Calculated properties

Formula; Symmetry; Case; Functional; Remark; Result; measured
HgZrS3; R-3c; -; DFT (PBEsol); -; bulk modulus 88 GPa; -
Cs4LiFeBr8; P4/mmm; V_Cs^{0} center, 28-atom simulation cell; DFT (PBEsol); -; "mean outward shift of the defect site's first shell of neighbours 0.104 Å; largest shift of a host atom 0.231 Å"; -
GeSiO3; -; sheet; DFT (PBEsol); -; ionization energy 5.90 eV; -
MoSi2-type TaNi2; -; -; DFT (LDA); -; density of states within about 0.4 eV of the Fermi level 0.490 states/eV per atom; -
Ag2HgSiTe4; I-42m; -; MACE-MPA-0 (machine-learned potential); -; "shear modulus (Hill average) 11.86 GPa; Young's modulus (Hill average) 32.00 GPa; elastic constant C11 47.07 GPa; elastic constant C12 30.09 GPa; elastic constant C13 30.44 GPa; elastic constant C33 43.14 GPa"; -
GeBi2Te4; R-3m; neutral Bi-on-Te antisite (3-fold site), 28-atom cell; rVV10; -; "computed widest gap near the Fermi level 0.410 eV; computed gap between filled and empty levels 0.000 eV"; undoped GeBi2Te4 (trigonal, R-3m): band gap = 0.19 eV
Fe3Ni2; C2/m; -; MACE-MPA-0 (machine-learned potential); -; bulk modulus 168 GPa; Fe0.60Ni0.40 (alloy, Fm-3m): bulk modulus = 129 GPa (paramagnetic-state modulus)
HgInGaTe4; I-4; -; AM05; -; formation energy -0.28 eV/atom; -
Zn3S2Se; Cm; neutral Zn vacancy (site 1 of 6), 36-atom cell; DFT (LDA); -; "computed widest gap near the Fermi level 1.601 eV; computed gap between filled and empty levels 0.000 eV"; -
In; -; (001)-oriented film, approximately 7 Å thick, with Ni on the outermost In sites; DFT (LDA); -; "density of states within about 0.2 eV of the Fermi level 1.188 states/eV per atom; largest spin moment on one atom 0.000 μB"; -
ZnIn2S4; -; neutral In vacancy (4-fold site) in a sheet, 28-atom cell; PW91; -; "computed widest gap near the Fermi level 1.740 eV; computed gap between filled and empty levels 0.000 eV"; -
Mg3Zn2O5(010); Immm; film thickness 6.4 Å; HSE06@PBE; -; electron affinity 2.39 eV; -
Ga3Al2AsSb4; Imm2; -; DFT (LDA); -; computed band gap 0.18 eV; -
Si5CGe4; R3m; -; DFT (LDA); -; density of states within about 0.2 eV of the Fermi level 0.079 states/eV per atom; -
ZrTiSi2(100); Pmn21; film thickness 5.6 Å; DFT (PBEsol); doubtful: it includes the strain energy of another functional's geometry; surface energy 2.06 J/m2; -
Nb2GaC MAX phase; -; B_C center, 1 out of 8; DFT (PBE); -; substitution energy 0.26 eV; -